| compound | symmetry | system | functional | result |
|---|---|---|---|---|
| monoclinic Sn3S4Se2 | #8 | (001) in-plane biaxial strain of -2.25% | GW (G₀W₀@PBE) | theoretical band gap 1.48 eV |
| hexagonal AlZr3C2 | #194 | using the Ti3AlC2 cell parameters | GGA-PBEsol | nearest-neighbor distance averaged over all atoms 2.244 Å; average first-shell bond length around the Zr site 2.173 Å |
| trigonal Hg2PI | #156 | - | DFT-LDA | enthalpy of formation -0.21 eV/atom |
| wurtzite aluminium nitride | #186 | (11-20) in-plane biaxial strain of -3% | MEAM (force field) | energy difference ΔE with respect to the unstrained lattice 10.36 meV per atom; average in-plane stress (σxx + σyy)/2 (tensile > 0) -4.835 GPa |